{"compound": "monoclinic HfO2(001) after fluorination, with 7.6 F atoms/nm² in bridge sites", "system": "F atom (bonded to C, and to Hf of the surface) of intact adsorbed CHF3, θ = 0.95 nm⁻²", "method": "r2SCAN ΔSCF on r2SCAN+rVV10 geometries", "remark": "its lab check passed, but had no case like this; one of several forms of this termination; the surface is metastable, as it has a lower form", "core-level F 1s binding energy (from the vacuum level of the adsorbate-free surface, calibrated to one measured line) [eV]": 693.90}